Computed values

Crystal  Symmetry  System  Method  Remark  Result
alpha-quartz SiO2  P3_221  Mg incorporated on the Si sublattice adjacent to S incorporated on the O sublattice, charge +1, spin 1/2, about C1 symmetry, nucleus: O with 1 S at 1.59 Å and 1 Si at 1.72 Å, 1.59 Å from the atom with the most spin  HSE06  this charge is never the stable one  isotropic hyperfine interaction with the oxygen-17 nucleus -16.6 MHz; axial component of the ¹⁷O hyperfine tensor, (A∥ − A_iso)/2 -24.1 MHz; CQ(¹⁷O) -10.3 MHz; η 0.06; site spin magnetisation (Voronoi-cell integration) 0.131 electrons; s contribution to the site's PAW-sphere spin magnetisation 0.003 electrons
bare Ru(0001)  -  band of the scissor of CH2 bonded to O and Ru (one mode per cell) at the reacting site after the step OMe* → H2C=O* + H* (earlier: OMe is adsorbed alone), 1.0 nm² cell  PBEsol  such values missed their lab check in r2SCAN+rVV10; the product may have lower forms  harmonic normal-mode frequency 1375 cm^-1
B1 MgO  -  B incorporated on the Mg sublattice adjacent to Na incorporated on the Mg sublattice, charge +1, spin 1/2, about C1 symmetry, nucleus: Mg with 6 O at 2.02 to 2.12 Å, 2.11 Å from the atom with the most spin  HSE06  the isotropic part lacks core polarization  ²⁵Mg isotropic hyperfine coupling constant 5.03 MHz; anisotropic ²⁵Mg hyperfine coupling constant b (A∥ = a + 2b) -0.81 MHz
amorphous mixed oxide of indium, gallium and zinc in the atomic proportions 3:1:1  -  Zn atom (with a share of the trapped electrons; neighbours O at 1.98, 1.99 and 2.04 Å; nearest metal In at 2.57 Å; 1.54 Å from the defect) at an O vacancy (charge 0; the missing O was bonded to 2 In and 2 Zn; nearest metals Zn at 1.5 Å, In at 1.9 Å, In at 2.3 Å, Zn at 2.3 Å and Zn at 3.5 Å)  r2SCAN  not checked against measurements; a learned potential made the glass; it may ionize in a larger cell; with the core hole its sign may differ  initial-state chemical shift of the Zn 1s binding energy from its mean in the defect-free film 0.80 eV; change in the atom's initial-state Zn 1s binding energy on introducing the defect 0.57 eV
bare W(110)  -  surface W atom (bonded to 10 W, and to 2 C of the adsorbate; level with the adsorbate-free surface's top heavy atom; one of 2 alike) beside intact adsorbed HfCp(NMe2)3, coverage 0.88 per nm²  r2SCAN+rVV10  partly dissociated, with a bond stretched by over 18%  length of the shortest tungsten–tungsten bond 2.67 angstrom; longest W-W bond distance 3.25 angstrom; W(surface)-C(adsorbate) bond distance 2.29 angstrom
single O atom inserted into amorphous Ni50Ta50  -  mean over cells, without zero-point energy  PBEsol on rescaled r2SCAN geometries  not checked against measurements; the glass itself settled at a site, which makes this unsure; a most stable site has a host atom moved to another place, and a lower one may have been missed; a learned potential made the glass  solution energy E_sol at the lowest-energy site (per atom, referenced to triplet O2 gas) -3.91 eV
Zn2SnO4 (P4122), with 12.5% of Sn replaced by Mo (1.5 × 10^21 cm^-3)  -  periodic array of neutral dopants, at the undoped r2SCAN lattice, no spin-orbit coupling  LAK on r2SCAN geometries  not checked against measurements  calculated Mo d in-gap level position (majority spin, mean) relative to the valence band maximum 1.66 eV; calculated bottom of the majority-spin Mo d level in the gap, above the valence band edge 1.56 eV; calculated upper edge of the majority-spin Mo d in-gap level relative to the VBM 1.76 eV; filling fraction of the majority-spin Mo d state in the bandgap 100 %; Mo contribution to the Mo d level within the band gap, majority-spin channel 72 %
zinc-blende GaP  F-43m  W incorporated on the Ga sublattice, charge +1, spin 1, about Td symmetry, nucleus: P with 1 W at 2.36 Å and 3 Ga at 2.40 Å, 2.36 Å from the atom with the most spin, mean of 4 alike  DD-PBE0 on HSE06 geometries  the isotropic part lacks core polarization  isotropic ³¹P hyperfine coupling constant -41.5 MHz; anisotropic part of the ³¹P hyperfine tensor, (A∥ − a_iso)/2 -3.52 MHz
silicon (111) surface terminated with one OH group per outermost atom  -  band of the umbrella of CH3 bonded to Si (3 modes per cell) at the reacting site after the step O-H* + SiMe3(NMe2) → O-SiMe3* + HNMe2, 1.2 nm² cell  r2SCAN+rVV10  an idealized termination; the product may have lower forms  intensity-weighted average harmonic wavenumber 1263 cm^-1; harmonic wavenumber after deuteration (H → D) 1005 cm^-1
β-Si3N4(0001) with surface densities of 6.0 NH2/nm² and 6.0 NH/nm²  -  etch step (*N)2GeF2 + HF(g) → (*N)GeF3···*NH (HF adding across the Ge-N back bond; once the site has reacted with 1 HF; Ge in place of the reacting Si atom; the site also has a dative bond to *NH2), 1.50 nm² cell  HSE06-D3(BJ)//r2SCAN+rVV10  r2SCAN+rVV10 missed its lab check on barriers  activation energy from the adsorbed state 0.85 eV; ETS relative to the separated reactants -0.01 eV; Ea,rev 0.43 eV
amorphous GeSe network  -  reaction Ge-Ge + CH3OH → Ge-OCH3 + H-Ge of one molecule with one Ge-Ge bond, at one 2.55 Å bond picked for a low transition state, with the attacked Ge bonded to 1 Se and 3 Ge, and the leaving Ge to 3 Se and 1 Ge at angles of 110°, 110° and 127° to the bond, with the molecule beside it, before it reacts  r2SCAN+rVV10  a learned potential made the glass; other bonds change too  d(Ge_attacked–Ge_leaving) 2.60 angstrom; interatomic distance from the attacked Ge center to the O of the reacting molecule 3.50 angstrom; distance d(O–H) between the molecule's O and the H being transferred 1.00 angstrom; Ge···H distance (leaving atom to transferred atom) 2.77 angstrom
interstitial B near the interface of SiO2 on Si3N4  -  1.1 Å into the amorphous Si3N4 from interface 2, bonded to 1 N + 2 O at charge +3, bonded to 1 N + 1 O + 1 Si at charge -1  HSE06  one site in one model; includes a wider rearrangement of the stack; not converged with the cell's size; this method missed its lab check  defect level (+1/-1) above EV of a-Si3N4 1.96 eV; energy from the +1/-1 transition level up to the amorphous Si3N4 CBM 2.49 eV; defect level (+1/-1) above EV of a-SiO2 4.29 eV; energy from the +1/-1 transition level up to the amorphous SiO2 CBM 3.18 eV
the reaction cyclo[C(CH3)CCCHCH(O)]* → cyclo[C(CH2)CCCHCH(O)]* + H* on Ir(100)  -  -  rev-vdW-DF2  -  C-H bond length in the transition state (breaking bond) 1.53 angstrom; imaginary frequency of the transition state (magnitude, rigid slab) 943 cm^-1; net Bader charge on the adsorbate in the activated complex -0.91 e; ZPE correction to Ea,fwd -0.16 eV
amorphous In-Zn-O with In:Zn = 2:1  -  O atom (bonded to 3 In and 1 Zn; 3.27 Å from the defect) at interstitial H (charge -1; as a hydroxyl; nearest metals Zn at 2.5 Å, Zn at 2.6 Å, In at 2.7 Å, In at 2.8 Å and In at 2.9 Å)  r2SCAN  not checked against measurements; a learned potential made the glass; metals trap two of the electrons, and in HSE06 such forms are almost never as stable as charge +1; includes a lasting rearrangement of the glass; without the cell's charged background, about 0.2 eV higher per unit of positive charge; with the core hole its sign may differ  initial-state chemical shift of the O 1s binding energy from its mean in the defect-free film -0.01 eV; change in the atom's initial-state O 1s binding energy on introducing the defect -0.26 eV
single As vacancy near where HfO2 meets the Ga-terminated (001) face of GaAs  -  4.7 Å into the GaAs from interface 1, the upper cation-terminated (001) face of GaAs against HfO2, at a site bonded to 4 Ga  HSE06  one site in one model; a metastable level; the defect moves or rebonds away from this site; not converged with the cell's size; this method missed its lab check  defect level (-2/-3) above EV of a-HfO2 2.99 eV; energy from the -2/-3 transition level up to the amorphous HfO2 CBM 2.56 eV
gaseous Ge(NH2)2  -  name: diamidogermanium  binary-encounter-Bethe (BEB) theory on G0W0 levels//ωB97X-D3(BJ)  not checked against measurements  Maxwellian-averaged ionization rate coefficient at an electron temperature of 2 eV 4.5e-16 m³/s; Maxwellian-averaged ionization rate coefficient at an electron temperature of 3 eV 3.1e-15 m³/s; Maxwellian-averaged ionization rate coefficient at an electron temperature of 5 eV 1.7e-14 m³/s; Maxwellian-averaged ionization rate coefficient at an electron temperature of 10 eV 7.6e-14 m³/s